Computed values

indium gallium oxide (amorphous, 2 In per 1 Ga), In atom (bonded to 6 O; to 5 O without the defect; 2.76 Å from the defect) at interstitial H (charge +1; as a hydroxyl; nearest metals In at 2.3 Å, In at 2.5 Å, In at 2.8 Å, In at 2.8 Å and In at 2.8 Å)
functional: r²SCAN
remark: not checked against measurements; a learned potential made the glass; without the cell's charged background, about 0.2 eV higher per unit of positive charge; with the core hole its sign may differ
In 1s binding energy shift in the initial-state approximation, relative to the In mean in the pristine film: 0.22 eV
change in the atom's initial-state In 1s binding energy on introducing the defect: -0.07 eV

hafnium diboride (P6/mmm), Cr diffusion by exchange with a vacancy, occupying the Hf lattice site, associated with a missing Hf atom
functional: optB86b-vdW on r2SCAN geometries
Cr magnetic moment at the saddle point: 0.75 Bohr magnetons

α-aluminum oxide (R-3c), Al-site Sc (Sc_Al), charge -1, spin 1/2, about C1 symmetry, nucleus: Sc with 6 O at 2.04 to 2.19 Å, part of the defect and with the most spin
functional: HSE
remark: transition-metal guests' couplings missed their lab check; the orbital term is left out, and may be large
⁴⁵Sc hyperfine tensor eigenvalue closest to zero: 17.3 MHz
middle-magnitude principal ⁴⁵Sc HFCC: -92.3 MHz
eigenvalue of the hyperfine matrix A(⁴⁵Sc) with the largest absolute value: -111 MHz
⁴⁵Sc hyperfine A_iso (core-polarization term): -146 MHz

the reaction NH3* → NH2* + H* on Ir(111) precovered with 1.9 CH2CHCH2 per nm², 1.03 nm² cell
functional: RPBE//rev-vdW-DF2
reaction barrier measured from the adsorbed reactant: 1.24 eV
reverse Ea relative to isolated adsorbed products: 0.87 eV
change in apparent activation energy relative to the clean surface, both measured from the gas phase: 0.20 eV

aluminum nitride, S–vacancy complex (S_N–V_N), charge +1, spin 1/2, about C1 symmetry, nucleus: Al with 3 N at 1.87 to 1.91 Å, 3.11 Å from the atom with the most spin
functional: r2SCAN on HSE06 geometries
²⁷Al CQ: 7.73 MHz
atomic spin population (Voronoi partitioning): 0.146 electrons

crystalline AlSb (F-43m) containing 6.25 C_Al impurities per hundred Al sites (1.1×10²¹ cm⁻³), non-SOC calculation, ordered array of charge-neutral dopants, undoped r2SCAN+rVV10 cell parameters
functional: HSE06 on r2SCAN geometries
remark: not checked against measurements; one dopant per cell can't show mixed charge states
number of free carriers per dopant atom in the host bands: 0.00

N on O's site near the interface of Al2O3 on GaN(0001), 1.1 Å into the amorphous Al2O3 from interface 1, the Ga face, (0001), of GaN against Al2O3, at a site bonded to 2 Al + 1 Ga
functional: HISS
remark: one site in one model; includes a wider rearrangement of the stack; its depth differs with its charge; the same calculation in HSE06 missed its lab check
effective correlation energy U_eff at charge state +1: -1.62 eV
effective correlation energy U_eff at charge state 0: 2.35 eV

monoclinic HfO2 (P21/c), Lu on Hf's site next to Ti on Hf's site, charge +1, spin 1, about C1 symmetry, nucleus: Ti with 7 O at 1.82 to 2.22 Å, part of the defect, 2.08 Å from the atom with the most spin
functional: HSE
atomic spin population (Voronoi partitioning): -0.035 electrons
s contribution to the site's PAW-sphere spin magnetisation: -0.002 electrons
p-projected spin magnetization within the atom's PAW sphere: -0.003 electrons
atomic d spin population ρd (PAW sphere): -0.034 electrons

amorphous SiO2 with 1.4 free OH per nm², etch step (*O)3SiF + HF(g) + NH3(g) → (*O)2SiF2 + *OH + NH3(g) (HF breaking the Si-O back bond, with NH3 as the proton's relay), at the Si that starts bonded to F at 1.58, O at 1.62, O at 1.64 and O at 1.66 Å, whose 1.66 Å bond breaks, 1.45 nm² cell
functional: HSE06-D3(BJ)//r2SCAN+rVV10
remark: not checked against measurements; one patch of a glass that a learned potential made; one site of one small amorphous model; the surface is metastable, as it has a lower form
pre-reaction coadsorption energy of the two molecules (negative values indicate binding): -1.27 eV
ΔE_rxn (separated reactants → separated products, best site found): -1.93 eV
ΔE_rxn from isolated reactants to adsorbed products (before desorption): -2.46 eV

BiSbTe3 (P2/m), Sb-site Rh (Rh_Sb), ordered alloy
functional: r2SCAN+rVV10 with HSE06 band edges
remark: this method missed its lab check
only thermodynamically stable charge state: 0.00 e

gas-phase reaction AlH(CH3)2 + (CH3)3CNH2 → AlH((CH3)3CNH)(CH3) + CH4
functional: PW6B95-D3(BJ)//ωB97X-D3(BJ)
remark: the same calculation in ωB97M-V missed its lab check on activation energies
activation enthalpy at 298 K relative to the separated reactants on the singlet surface: 10.2 kJ/mol

indium zinc oxide (amorphous, 1 In per 3 Zn), Zn atom (bonded to 4 O at 1.93 to 2.02 Å), pristine, quenched model 6
functional: r²SCAN
remark: such values missed their lab check; a learned potential made the glass
nuclear quadrupole coupling constant C_Q of ⁶⁷Zn: 13.2 MHz
electric-field-gradient (EFG) asymmetry η: 0.81

N-decorated V_O near the interface between amorphous Al2O3 and monolayer MoS2, 1.5 Å into the a-Al2O3 from interface 1
functional: HISS
remark: one site in one model; includes a wider rearrangement of the stack; the defect moves or rebonds away from this site; its depth differs with its charge; the same calculation in HSE06 missed its lab check
E(+2/+1) − Ev, 1L-MoS2: 0.42 eV

titanium diboride (P6/mmm), Cl at a vacancy trap on the B sublattice, Cl coordinated by 3 B and 6 Ti
functional: r²SCAN
remark: not checked against measurements
ZPE-uncorrected E_bind(Cl_i–vacancy) with attraction taken as positive: 6.43 eV
interstitial Cl–vacancy binding energy including zero-point energy (positive = attractive): 6.47 eV

Zn2SnO4 (P4122) with substitutional Zr_Sn on 6.25% of Sn sites, 7.7×10²⁰ /cm³, periodically repeated neutral dopants, lattice constants fixed at the undoped r2SCAN values, no SOC
functional: r²SCAN
remark: not checked against measurements
theoretical energy gap of the pure host crystal: 2.006 eV
energy separation of filled and empty bands in the doped crystal at the calculated k-points: 2.086 eV

bare Al(111), N atom (bonded to 2 C and Si, and to Al of the surface) of intact adsorbed SiMe2(NMe2)2, coverage 0.91 per nm²
functional: r2SCAN ΔSCF on r2SCAN+rVV10 geometries
remark: its lab check passed, but had no case like this; the hole is probably overscreened in this small cell
EB(N 1s) (EF = 0, calibrated to one experimental line): 400.07 eV